Relaxed structures from a DFT study of W on Ta's site at the 1/2⟨111⟩ 71° mixed dislocation in Ta (Im-3m)

They can include metastable forms and reference structures, such as a clean host or a free molecule. Learned potentials proposed many of the starting structures, and made any amorphous part.

The defect in the dipole's cell (Ta413W), relaxed in PBEsol with the first 225 atoms held:
414
Lattice="30.8487 0 -0.4737 1.2608 27.9065 0.4453 0 0 8.5265" pbc="T T T"
Ta 30.353 10.195 -0.191
Ta 22.396 5.496 -0.124
Ta 30.56 5.538 -0.113
Ta 26.447 7.771 -0.126
Ta 18.468 7.927 -0.065
Ta 22.48 10.155 -0.084
Ta 14.782 10.532 0.032
Ta 14.874 15.332 0.028
Ta 7.152 10.682 0.148
Ta 10.999 13.112 0.087
Ta 7.092 15.407 0.147
Ta 3.541 8.005 0.234
Ta 10.897 8.396 0.165
Ta 3.28 12.8 0.208
Ta 4.018 3.467 0.433
Ta 8.194 5.916 0.442
Ta 8.321 1.388 0.553
Ta 12.544 3.618 0.685
Ta 25.112 5.465 0.83
Ta 16.938 5.655 0.817
Ta 29.119 7.811 0.797
Ta 25.105 10.104 0.831
Ta 21.11 7.844 0.857
Ta 17.312 10.373 0.935
Ta 13.34 8.198 1.018
Ta 13.573 13.009 0.996
Ta 13.613 17.757 0.997
Ta 9.647 20.142 1.04
Ta 5.534 22.376 1.026
Ta 9.606 24.735 1.019
Ta 5.402 26.893 0.951
Ta 6.077 8.172 1.098
Ta 9.707 10.812 1.052
Ta 5.829 12.969 1.112
Ta 9.69 15.467 1.05
Ta 5.74 17.719 1.105
Ta 13.751 26.983 1.077
Ta 2.086 10.318 1.183
Ta 2.459 5.63 1.303
Ta 2.677 1.157 1.415
Ta 6.875 3.611 1.431
Ta 11.108 1.388 1.567
Ta 15.388 3.482 1.689
Ta 11.217 5.923 1.664
Ta 27.736 10.117 1.745
Ta 27.831 5.48 1.782
Ta 19.676 5.563 1.765
Ta 23.771 7.785 1.788
Ta 19.88 10.25 1.843
Ta 15.867 8.04 1.885
Ta 8.526 8.387 1.937
Ta 16.119 12.861 1.906
Ta 8.203 26.988 1.936
Ta 12.26 10.707 1.957
Ta 8.401 13.1 2.016
Ta 12.291 15.434 1.957
Ta 8.356 17.796 2.011
Ta 12.322 20.127 1.968
Ta 8.263 22.433 1.974
Ta 12.353 24.729 1.994
Ta 4.626 10.489 2.079
Ta 0.728 12.636 2.148
Ta 4.515 15.278 2.082
Ta 0.925 7.888 2.187
Ta 1.184 3.33 2.306
Ta 5.258 5.752 2.266
Ta 5.515 1.293 2.397
Ta 9.711 3.66 2.478
Ta 13.907 1.295 2.568
Ta 22.396 5.496 2.718
Ta 30.56 5.538 2.73
Ta 14.147 5.773 2.69
Ta 26.447 7.771 2.716
Ta 30.353 10.195 2.651
Ta 18.468 7.927 2.778
Ta 22.48 10.155 2.758
Ta 14.782 10.532 2.874
Ta 10.998 13.112 2.929
Ta 14.874 15.332 2.871
Ta 10.988 17.809 2.925
Ta 10.982 22.448 2.926
Ta 6.848 24.683 2.892
Ta 10.978 27.022 2.926
Ta 10.897 8.396 3.007
Ta 7.152 10.682 2.99
Ta 7.092 15.407 2.989
Ta 6.974 20.103 2.959
Ta 3.541 8.005 3.076
Ta 3.28 12.8 3.051
Ta 4.018 3.467 3.275
Ta 8.194 5.916 3.284
Ta 8.321 1.388 3.396
Ta 12.544 3.618 3.527
Ta 29.119 7.81 3.639
Ta 25.112 5.465 3.672
Ta 16.938 5.655 3.659
Ta 21.11 7.844 3.699
Ta 25.105 10.104 3.673
Ta 17.312 10.373 3.777
Ta 13.573 13.009 3.838
Ta 13.613 17.757 3.839
Ta 5.402 26.893 3.793
Ta 6.078 8.172 3.94
Ta 13.341 8.199 3.86
Ta 9.707 10.812 3.894
Ta 9.69 15.466 3.893
Ta 5.74 17.719 3.947
Ta 9.647 20.142 3.882
Ta 5.534 22.376 3.869
Ta 9.606 24.735 3.861
Ta 13.751 26.983 3.919
Ta 2.086 10.318 4.026
Ta 5.829 12.969 3.954
Ta 2.459 5.63 4.145
Ta 2.677 1.157 4.257
Ta 6.875 3.611 4.273
Ta 11.108 1.388 4.409
Ta 15.388 3.482 4.531
Ta 11.216 5.923 4.506
Ta 27.831 5.48 4.624
Ta 19.676 5.563 4.607
Ta 23.771 7.785 4.63
Ta 27.736 10.117 4.587
Ta 15.867 8.04 4.727
Ta 19.88 10.25 4.685
Ta 16.119 12.861 4.748
Ta 8.527 8.387 4.779
Ta 12.26 10.707 4.799
Ta 12.291 15.434 4.799
Ta 12.322 20.127 4.81
Ta 8.263 22.433 4.816
Ta 12.353 24.729 4.836
Ta 8.203 26.988 4.778
Ta 4.626 10.489 4.921
Ta 8.401 13.1 4.858
Ta 4.515 15.278 4.924
Ta 8.356 17.796 4.853
Ta 0.925 7.888 5.029
Ta 0.728 12.636 4.99
Ta 1.184 3.33 5.148
Ta 5.258 5.752 5.108
Ta 5.515 1.293 5.239
Ta 9.711 3.66 5.32
Ta 13.907 1.295 5.41
Ta 14.147 5.773 5.532
Ta 30.353 10.195 5.493
Ta 22.396 5.496 5.561
Ta 30.56 5.538 5.572
Ta 26.447 7.771 5.558
Ta 18.468 7.927 5.62
Ta 22.48 10.155 5.601
Ta 14.782 10.532 5.716
Ta 14.874 15.332 5.713
Ta 6.848 24.683 5.734
Ta 10.897 8.396 5.849
Ta 7.152 10.682 5.833
Ta 10.999 13.113 5.771
Ta 7.092 15.407 5.831
Ta 10.988 17.809 5.767
Ta 6.974 20.103 5.801
Ta 10.982 22.448 5.768
Ta 10.978 27.022 5.768
Ta 3.541 8.005 5.918
Ta 3.28 12.8 5.893
Ta 4.018 3.467 6.117
Ta 8.194 5.916 6.127
Ta 8.321 1.388 6.238
Ta 12.544 3.618 6.369
Ta 25.112 5.465 6.514
Ta 16.938 5.655 6.501
Ta 21.11 7.843 6.541
Ta 29.119 7.811 6.482
Ta 25.105 10.104 6.515
Ta 17.312 10.373 6.619
Ta 5.402 26.893 6.635
Ta 13.341 8.198 6.702
Ta 9.707 10.812 6.736
Ta 13.573 13.009 6.68
Ta 9.69 15.467 6.735
Ta 13.613 17.757 6.681
Ta 9.647 20.142 6.724
Ta 5.534 22.376 6.711
Ta 9.606 24.735 6.703
Ta 6.077 8.172 6.782
Ta 5.829 12.969 6.796
Ta 5.74 17.719 6.789
Ta 13.751 26.983 6.761
Ta 2.086 10.318 6.868
Ta 2.459 5.63 6.987
Ta 2.677 1.157 7.099
Ta 6.875 3.611 7.115
Ta 11.108 1.388 7.251
Ta 11.217 5.923 7.347
Ta 15.388 3.482 7.373
Ta 19.676 5.563 7.45
Ta 27.736 10.117 7.43
Ta 27.831 5.48 7.467
Ta 23.771 7.785 7.473
Ta 19.88 10.25 7.527
Ta 15.867 8.04 7.57
Ta 8.527 8.387 7.621
Ta 12.26 10.707 7.641
Ta 16.119 12.861 7.591
Ta 12.291 15.434 7.642
Ta 8.203 26.988 7.62
Ta 8.401 13.1 7.7
Ta 8.356 17.796 7.695
Ta 12.322 20.127 7.653
Ta 8.263 22.433 7.659
Ta 12.353 24.729 7.678
Ta 4.626 10.49 7.763
Ta 0.728 12.636 7.832
Ta 4.515 15.278 7.767
Ta 0.925 7.888 7.871
Ta 1.184 3.33 7.99
Ta 5.258 5.752 7.95
Ta 5.515 1.293 8.081
Ta 9.712 3.66 8.162
Ta 13.907 1.295 8.252
Ta 14.147 5.772 8.374
Ta 10.988 17.809 8.61
Ta 6.974 20.103 8.643
Ta 10.982 22.448 8.611
Ta 6.848 24.683 8.577
Ta 10.978 27.022 8.611
Ta 22.341 0.928 -0.168
Ta 18.21 3.348 -0.181
Ta 30.263 14.938 -0.194
Ta 26.488 3.176 -0.107
Ta 26.4 12.449 -0.134
Ta 22.525 14.915 -0.079
Ta 30.688 1.016 -0.038
Ta 18.662 12.715 -0.026
Ta 19.149 22.255 0.097
Ta 23.546 24.272 0.196
Ta 19.356 26.753 0.198
Ta 27.81 21.984 0.435
Ta 27.766 26.516 0.352
Ta 16.73 1.162 0.709
Ta 25.115 0.887 0.824
Ta 20.988 3.245 0.789
Ta 28.998 12.505 0.769
Ta 25.093 14.809 0.833
Ta 28.946 17.218 0.77
Ta 25.221 19.542 0.757
Ta 29.246 3.228 0.863
Ta 21.22 12.584 0.886
Ta 17.436 15.199 0.94
Ta 21.322 17.392 0.885
Ta 17.628 19.982 0.98
Ta 13.697 22.414 1.038
Ta 1.212 24.437 0.951
Ta 21.928 22.147 1.067
Ta 17.879 24.564 1.091
Ta 1.965 15.111 1.18
Ta 1.711 19.906 1.159
Ta 22.183 26.616 1.176
Ta 26.368 24.251 1.263
Ta 30.569 26.611 1.356
Ta 30.812 22.151 1.484
Ta 19.55 1.028 1.687
Ta 27.687 14.813 1.745
Ta 31.474 17.416 1.681
Ta 27.89 0.922 1.818
Ta 23.741 3.183 1.76
Ta 23.801 12.483 1.801
Ta 23.841 17.223 1.806
Ta 27.587 19.517 1.817
Ta 19.98 15.055 1.851
Ta 16.216 17.659 1.913
Ta 20.233 19.874 1.877
Ta 4.055 24.581 1.923
Ta 4.321 20.027 2.047
Ta 24.841 22 2.042
Ta 16.415 22.345 1.991
Ta 20.693 24.435 2.061
Ta 16.54 26.885 2.063
Ta 24.98 26.524 2.177
Ta 29.203 24.294 2.315
Ta 30.263 14.938 2.648
Ta 22.343 0.932 2.672
Ta 26.489 3.177 2.735
Ta 18.21 3.348 2.661
Ta 26.4 12.448 2.709
Ta 26.388 17.109 2.718
Ta 22.769 19.727 2.744
Ta 30.03 19.725 2.671
Ta 30.69 1.017 2.804
Ta 18.662 12.715 2.816
Ta 22.523 14.912 2.763
Ta 18.787 17.539 2.823
Ta 2.563 26.753 2.812
Ta 14.985 20.065 2.9
Ta 2.778 22.283 2.926
Ta 19.152 22.255 2.941
Ta 3.162 17.593 3.05
Ta 15.104 24.666 2.964
Ta 19.356 26.754 3.04
Ta 23.538 24.296 3.051
Ta 27.768 26.522 3.197
Ta 27.859 21.993 3.286
Ta 16.728 1.163 3.551
Ta 20.988 3.245 3.632
Ta 28.998 12.506 3.612
Ta 28.945 17.219 3.612
Ta 25.212 19.549 3.609
Ta 25.116 0.891 3.668
Ta 29.245 3.228 3.706
Ta 21.22 12.583 3.728
Ta 25.092 14.808 3.676
Ta 21.321 17.39 3.729
Ta 17.436 15.2 3.783
Ta 17.628 19.981 3.823
Ta 1.214 24.439 3.792
Ta 21.942 22.144 3.906
Ta 13.697 22.414 3.88
Ta 17.878 24.565 3.934
Ta 1.965 15.111 4.023
Ta 1.709 19.906 4.002
Ta 22.181 26.622 4.019
Ta 26.366 24.25 4.106
Ta 30.57 26.613 4.2
Ta 30.815 22.152 4.323
Ta 19.548 1.031 4.528
Ta 31.473 17.417 4.523
Ta 23.742 3.184 4.603
Ta 23.801 12.484 4.644
Ta 27.686 14.814 4.587
Ta 23.841 17.224 4.646
Ta 27.888 0.92 4.659
Ta 19.979 15.054 4.693
Ta 27.585 19.515 4.657
Ta 20.236 19.876 4.719
Ta 16.217 17.66 4.756
Ta 16.417 22.345 4.833
Ta 4.054 24.582 4.765
Ta 4.32 20.027 4.888
Ta 20.692 24.436 4.9
Ta 16.54 26.885 4.906
Ta 24.84 22.021 4.959
Ta 24.984 26.526 5.02
Ta 29.2 24.292 5.157
Ta 22.343 0.93 5.515
Ta 18.21 3.348 5.503
Ta 30.263 14.937 5.489
Ta 30.026 19.73 5.512
Ta 30.688 1.016 5.647
Ta 26.489 3.177 5.578
Ta 26.4 12.449 5.551
Ta 22.524 14.915 5.606
Ta 26.385 17.116 5.56
Ta 22.771 19.724 5.591
Ta 18.662 12.715 5.658
Ta 18.789 17.541 5.665
Ta 14.985 20.065 5.741
Ta 2.562 26.753 5.655
Ta 2.778 22.284 5.768
Ta 19.156 22.256 5.783
Ta 15.104 24.666 5.806
Ta 3.162 17.594 5.892
Ta 23.519 24.316 5.888
Ta 19.356 26.754 5.883
Ta 27.761 26.512 6.042
Ta 27.863 21.984 6.129
Ta 16.729 1.163 6.393
Ta 25.117 0.888 6.508
Ta 20.988 3.244 6.474
Ta 29.245 3.228 6.548
Ta 28.998 12.505 6.453
Ta 25.093 14.809 6.517
Ta 28.947 17.216 6.452
Ta 25.22 19.567 6.468
Ta 21.221 12.584 6.57
Ta 17.437 15.2 6.625
Ta 21.323 17.391 6.572
Ta 1.211 24.439 6.635
Ta 17.63 19.982 6.665
Ta 13.697 22.414 6.722
Ta 1.71 19.907 6.843
Ta 21.96 22.146 6.751
Ta 17.878 24.564 6.775
Ta 1.965 15.112 6.865
Ta 22.178 26.623 6.865
Ta 26.331 24.209 6.952
Ta 30.567 26.609 7.041
Ta 30.815 22.152 7.167
Ta 19.548 1.028 7.372
Ta 23.741 3.182 7.445
Ta 27.687 14.814 7.429
Ta 31.475 17.417 7.366
Ta 27.888 0.918 7.5
Ta 23.801 12.483 7.486
Ta 19.98 15.055 7.535
Ta 23.844 17.231 7.49
Ta 27.605 19.501 7.495
Ta 16.217 17.66 7.598
Ta 20.238 19.875 7.562
Ta 4.054 24.581 7.607
Ta 4.32 20.027 7.73
Ta 16.416 22.345 7.675
Ta 20.694 24.432 7.743
Ta 16.539 26.885 7.747
W 24.786 22.022 7.759
Ta 24.982 26.522 7.861
Ta 29.195 24.286 8.001
Ta 26.39 17.109 8.401
Ta 22.776 19.742 8.438
Ta 30.032 19.729 8.358
Ta 18.788 17.54 8.507
Ta 2.562 26.752 8.498
Ta 14.985 20.065 8.584
Ta 2.778 22.283 8.611
Ta 15.105 24.666 8.649
Ta 3.162 17.593 8.734

The defect in the dipole's cell (Ta413W), relaxed in PBEsol with the first 231 atoms held:
414
Lattice="30.8487 0 -0.4737 1.2608 27.9065 0.4453 0 0 8.5265" pbc="T T T"
Ta 14.874 15.332 0.028
Ta 7.152 10.682 0.148
Ta 10.999 13.112 0.087
Ta 7.092 15.407 0.147
Ta 19.155 22.257 0.098
Ta 10.897 8.396 0.165
Ta 3.28 12.8 0.208
Ta 23.549 24.294 0.231
Ta 4.018 3.467 0.433
Ta 8.194 5.916 0.442
Ta 27.9 21.998 0.473
Ta 8.321 1.388 0.553
Ta 12.544 3.618 0.685
Ta 25.194 19.517 0.75
Ta 13.573 13.009 0.996
Ta 13.613 17.757 0.997
Ta 17.624 19.985 0.979
Ta 9.647 20.142 1.04
Ta 5.534 22.376 1.026
Ta 13.698 22.417 1.038
Ta 1.227 24.447 0.955
Ta 9.606 24.735 1.019
Ta 5.402 26.893 0.951
Ta 6.077 8.172 1.098
Ta 9.707 10.812 1.052
Ta 5.829 12.969 1.112
Ta 9.69 15.467 1.05
Ta 5.74 17.719 1.105
Ta 21.946 22.139 1.067
Ta 17.883 24.565 1.094
Ta 13.751 26.983 1.077
Ta 1.963 15.114 1.179
Ta 1.703 19.909 1.154
Ta 26.382 24.253 1.28
Ta 2.677 1.157 1.415
Ta 6.875 3.611 1.431
Ta 30.835 22.162 1.491
Ta 11.108 1.388 1.567
Ta 11.217 5.923 1.664
Ta 31.465 17.425 1.678
Ta 27.564 19.526 1.82
Ta 8.526 8.387 1.937
Ta 16.213 17.662 1.913
Ta 20.225 19.872 1.871
Ta 4.061 24.584 1.924
Ta 8.203 26.988 1.936
Ta 12.26 10.707 1.957
Ta 8.401 13.1 2.016
Ta 12.291 15.434 1.957
Ta 8.356 17.796 2.011
Ta 4.319 20.026 2.043
Ta 12.322 20.127 1.968
Ta 16.417 22.349 1.992
Ta 8.263 22.433 1.974
Ta 12.353 24.729 1.994
Ta 4.626 10.489 2.079
Ta 4.515 15.278 2.082
Ta 24.877 21.99 2.094
Ta 20.705 24.43 2.068
Ta 16.543 26.885 2.065
Ta 5.258 5.752 2.266
Ta 29.218 24.302 2.327
Ta 5.515 1.293 2.397
Ta 9.711 3.66 2.478
Ta 13.907 1.295 2.568
Ta 22.75 19.713 2.738
Ta 30.013 19.743 2.659
Ta 2.568 26.757 2.815
Ta 10.998 13.112 2.929
Ta 14.874 15.332 2.871
Ta 10.988 17.809 2.925
Ta 14.983 20.069 2.899
Ta 2.786 22.284 2.927
Ta 19.155 22.257 2.94
Ta 10.982 22.448 2.926
Ta 6.848 24.683 2.892
Ta 10.978 27.022 2.926
Ta 10.897 8.396 3.007
Ta 7.152 10.682 2.99
Ta 7.092 15.407 2.989
Ta 3.157 17.596 3.046
Ta 6.974 20.103 2.959
Ta 15.106 24.668 2.965
Ta 3.28 12.8 3.051
Ta 23.549 24.294 3.073
Ta 4.018 3.467 3.275
Ta 8.194 5.916 3.284
Ta 27.9 21.998 3.315
Ta 8.321 1.388 3.396
Ta 12.544 3.618 3.527
Ta 25.193 19.517 3.592
Ta 13.573 13.009 3.838
Ta 13.613 17.757 3.839
Ta 17.624 19.985 3.821
Ta 1.227 24.447 3.798
Ta 5.402 26.893 3.793
Ta 6.078 8.172 3.94
Ta 9.707 10.812 3.894
Ta 9.69 15.466 3.893
Ta 5.74 17.719 3.947
Ta 9.647 20.142 3.882
Ta 21.946 22.139 3.909
Ta 5.534 22.376 3.869
Ta 13.698 22.417 3.88
Ta 17.883 24.565 3.937
Ta 9.606 24.735 3.861
Ta 13.751 26.983 3.919
Ta 5.829 12.969 3.954
Ta 1.963 15.114 4.021
Ta 1.703 19.909 3.996
Ta 26.382 24.253 4.122
Ta 2.677 1.157 4.257
Ta 6.875 3.611 4.273
Ta 30.835 22.162 4.333
Ta 11.108 1.388 4.409
Ta 11.216 5.923 4.506
Ta 31.465 17.425 4.52
Ta 27.564 19.526 4.662
Ta 20.225 19.872 4.714
Ta 8.527 8.387 4.779
Ta 12.26 10.707 4.799
Ta 12.291 15.434 4.799
Ta 16.213 17.662 4.755
Ta 12.322 20.127 4.81
Ta 16.417 22.349 4.834
Ta 8.263 22.433 4.816
Ta 4.061 24.584 4.767
Ta 12.353 24.729 4.836
Ta 8.203 26.988 4.778
Ta 4.626 10.489 4.921
Ta 8.401 13.1 4.858
Ta 4.515 15.278 4.924
Ta 8.356 17.796 4.853
Ta 4.319 20.026 4.885
Ta 24.877 21.99 4.937
Ta 20.705 24.43 4.911
Ta 16.543 26.885 4.907
Ta 5.258 5.752 5.108
Ta 5.515 1.293 5.239
Ta 29.218 24.302 5.169
Ta 9.711 3.66 5.32
Ta 13.907 1.295 5.41
Ta 30.013 19.743 5.501
Ta 22.75 19.713 5.581
Ta 14.874 15.332 5.713
Ta 14.984 20.069 5.741
Ta 6.848 24.683 5.734
Ta 2.568 26.757 5.657
Ta 10.897 8.396 5.849
Ta 7.152 10.682 5.833
Ta 10.999 13.113 5.771
Ta 7.092 15.407 5.831
Ta 10.988 17.809 5.767
Ta 6.974 20.103 5.801
Ta 2.786 22.284 5.769
Ta 19.155 22.257 5.782
Ta 10.982 22.448 5.768
Ta 15.106 24.668 5.807
Ta 10.978 27.022 5.768
Ta 3.28 12.8 5.893
Ta 3.157 17.596 5.889
Ta 23.549 24.295 5.915
Ta 4.018 3.467 6.117
Ta 8.194 5.916 6.127
Ta 8.321 1.388 6.238
Ta 27.899 21.998 6.158
Ta 12.544 3.618 6.369
Ta 25.194 19.517 6.434
Ta 1.227 24.447 6.64
Ta 5.402 26.893 6.635
Ta 9.707 10.812 6.736
Ta 13.573 13.009 6.68
Ta 9.69 15.467 6.735
Ta 13.613 17.757 6.681
Ta 17.624 19.985 6.663
Ta 9.647 20.142 6.724
Ta 5.534 22.376 6.711
Ta 13.698 22.417 6.722
Ta 9.606 24.735 6.703
Ta 6.077 8.172 6.782
Ta 5.829 12.969 6.796
Ta 5.74 17.719 6.789
Ta 1.703 19.909 6.838
Ta 21.946 22.139 6.751
Ta 17.883 24.565 6.779
Ta 13.751 26.983 6.761
Ta 1.963 15.114 6.864
Ta 26.382 24.253 6.964
Ta 2.677 1.157 7.099
Ta 6.875 3.611 7.115
Ta 30.835 22.162 7.175
Ta 11.108 1.388 7.251
Ta 11.217 5.923 7.347
Ta 31.465 17.425 7.362
Ta 27.564 19.526 7.504
Ta 8.527 8.387 7.621
Ta 12.26 10.707 7.641
Ta 12.291 15.434 7.642
Ta 16.213 17.662 7.598
Ta 20.225 19.872 7.555
Ta 4.061 24.584 7.609
Ta 8.203 26.988 7.62
Ta 8.401 13.1 7.7
Ta 8.356 17.796 7.695
Ta 4.319 20.026 7.727
Ta 12.322 20.127 7.653
Ta 16.417 22.349 7.676
Ta 8.263 22.433 7.659
Ta 12.353 24.729 7.678
Ta 16.543 26.885 7.75
Ta 4.626 10.49 7.763
Ta 4.515 15.278 7.767
Ta 24.877 21.99 7.778
Ta 20.705 24.43 7.752
Ta 5.258 5.752 7.95
Ta 29.218 24.303 8.01
Ta 5.515 1.293 8.081
Ta 9.712 3.66 8.162
Ta 13.907 1.295 8.252
Ta 30.014 19.743 8.343
Ta 22.751 19.713 8.422
Ta 2.568 26.757 8.5
Ta 10.988 17.809 8.61
Ta 6.974 20.103 8.643
Ta 14.983 20.069 8.584
Ta 2.786 22.284 8.612
Ta 10.982 22.448 8.611
Ta 6.848 24.683 8.577
Ta 15.106 24.668 8.65
Ta 10.978 27.022 8.611
Ta 3.157 17.596 8.731
Ta 22.342 0.931 -0.164
Ta 18.211 3.349 -0.181
Ta 30.352 10.195 -0.193
Ta 30.263 14.944 -0.198
Ta 26.485 3.181 -0.101
Ta 22.4 5.503 -0.128
Ta 30.558 5.54 -0.114
Ta 26.439 7.773 -0.13
Ta 18.471 7.928 -0.06
Ta 22.483 10.15 -0.09
Ta 26.401 12.445 -0.133
Ta 22.519 14.902 -0.084
Ta 30.691 1.022 -0.036
Ta 14.782 10.533 0.033
Ta 18.66 12.713 -0.027
Ta 3.539 8.005 0.233
Ta 19.363 26.752 0.203
Ta 27.772 26.526 0.362
Ta 16.732 1.162 0.71
Ta 25.115 0.893 0.833
Ta 20.989 3.247 0.789
Ta 25.108 5.472 0.836
Ta 16.939 5.657 0.819
Ta 29.116 7.812 0.794
Ta 25.101 10.099 0.837
Ta 29 12.506 0.769
Ta 25.093 14.799 0.829
Ta 28.939 17.23 0.767
Ta 29.244 3.232 0.866
Ta 21.117 7.846 0.862
Ta 17.313 10.374 0.937
Ta 21.22 12.577 0.882
Ta 17.432 15.199 0.94
Ta 21.311 17.379 0.882
Ta 13.342 8.199 1.02
Ta 2.086 10.319 1.183
Ta 22.186 26.617 1.189
Ta 2.458 5.63 1.302
Ta 30.577 26.622 1.361
Ta 19.55 1.028 1.689
Ta 15.39 3.483 1.69
Ta 27.733 10.118 1.744
Ta 27.689 14.811 1.741
Ta 27.888 0.929 1.822
Ta 23.742 3.188 1.762
Ta 27.825 5.481 1.782
Ta 19.679 5.568 1.764
Ta 23.772 7.787 1.822
Ta 19.882 10.246 1.844
Ta 23.804 12.475 1.798
Ta 19.973 15.05 1.848
Ta 23.832 17.203 1.8
Ta 15.871 8.042 1.887
Ta 16.119 12.861 1.907
Ta 0.727 12.635 2.148
Ta 0.925 7.889 2.185
Ta 24.985 26.526 2.19
Ta 1.182 3.331 2.306
Ta 30.262 14.944 2.645
Ta 22.343 0.935 2.679
Ta 26.481 3.187 2.743
Ta 18.215 3.351 2.662
Ta 22.392 5.49 2.708
Ta 30.554 5.541 2.729
Ta 14.149 5.774 2.691
Ta 26.456 7.773 2.705
Ta 22.476 10.166 2.747
Ta 30.349 10.193 2.651
Ta 26.399 12.439 2.711
Ta 26.385 17.099 2.705
Ta 30.689 1.023 2.806
Ta 18.478 7.928 2.784
Ta 18.662 12.71 2.815
Ta 22.519 14.898 2.759
Ta 18.78 17.538 2.82
Ta 14.783 10.533 2.875
Ta 19.363 26.752 3.046
Ta 3.539 8.005 3.075
Ta 27.772 26.527 3.204
Ta 16.733 1.163 3.552
Ta 20.991 3.249 3.635
Ta 29.115 7.812 3.64
Ta 28.997 12.505 3.609
Ta 28.94 17.23 3.608
Ta 25.115 0.897 3.673
Ta 29.241 3.235 3.707
Ta 25.09 5.503 3.688
Ta 16.943 5.659 3.661
Ta 21.153 7.847 3.713
Ta 25.085 10.07 3.686
Ta 21.22 12.578 3.727
Ta 25.093 14.797 3.67
Ta 21.311 17.378 3.724
Ta 17.316 10.371 3.778
Ta 17.433 15.198 3.782
Ta 13.341 8.199 3.861
Ta 2.085 10.319 4.025
Ta 22.187 26.619 4.031
Ta 2.457 5.63 4.144
Ta 30.578 26.622 4.203
Ta 19.553 1.031 4.533
Ta 15.391 3.483 4.531
Ta 23.74 3.193 4.605
Ta 27.821 5.486 4.625
Ta 19.686 5.57 4.608
W 23.773 7.789 4.629
Ta 27.73 10.115 4.587
Ta 23.801 12.47 4.642
Ta 27.689 14.811 4.584
Ta 23.832 17.203 4.641
Ta 27.888 0.929 4.664
Ta 15.87 8.042 4.729
Ta 19.887 10.249 4.687
Ta 16.12 12.86 4.749
Ta 19.975 15.048 4.69
Ta 0.922 7.889 5.029
Ta 0.727 12.635 4.99
Ta 24.985 26.527 5.032
Ta 1.182 3.331 5.148
Ta 22.343 0.935 5.522
Ta 18.214 3.351 5.504
Ta 22.42 5.535 5.547
Ta 14.15 5.774 5.533
Ta 26.404 7.776 5.545
Ta 30.349 10.194 5.493
Ta 26.401 12.445 5.548
Ta 30.262 14.943 5.487
Ta 26.385 17.099 5.547
Ta 30.69 1.023 5.648
Ta 26.484 3.183 5.58
Ta 30.555 5.541 5.571
Ta 18.473 7.93 5.619
Ta 22.499 10.121 5.588
Ta 22.52 14.9 5.601
Ta 14.783 10.533 5.717
Ta 18.663 12.712 5.659
Ta 18.78 17.538 5.663
Ta 3.539 8.005 5.917
Ta 19.363 26.751 5.888
Ta 27.771 26.527 6.046
Ta 16.733 1.163 6.394
Ta 25.114 0.896 6.516
Ta 29.241 3.234 6.549
Ta 20.993 3.253 6.471
Ta 25.117 5.458 6.526
Ta 16.943 5.659 6.503
Ta 29.11 7.811 6.476
Ta 25.109 10.115 6.527
Ta 28.997 12.505 6.452
Ta 25.094 14.796 6.512
Ta 28.94 17.23 6.45
Ta 21.101 7.846 6.553
Ta 17.315 10.371 6.62
Ta 21.222 12.572 6.564
Ta 17.433 15.199 6.624
Ta 21.311 17.378 6.566
Ta 13.342 8.199 6.703
Ta 2.085 10.319 6.867
Ta 22.186 26.619 6.873
Ta 2.457 5.631 6.986
Ta 30.578 26.622 7.045
Ta 19.553 1.031 7.375
Ta 23.737 3.188 7.447
Ta 15.39 3.483 7.372
Ta 23.772 7.787 7.438
Ta 27.734 10.114 7.429
Ta 27.691 14.814 7.427
Ta 27.89 0.926 7.507
Ta 27.827 5.484 7.468
Ta 19.682 5.564 7.45
Ta 19.883 10.25 7.529
Ta 23.8 12.476 7.485
Ta 19.974 15.048 7.533
Ta 23.832 17.203 7.483
Ta 15.868 8.041 7.572
Ta 16.12 12.86 7.591
Ta 0.727 12.636 7.831
Ta 0.921 7.889 7.87
Ta 24.985 26.526 7.874
Ta 1.182 3.331 7.989
Ta 14.148 5.774 8.375
Ta 26.385 17.1 8.39
Ta 18.781 17.538 8.505
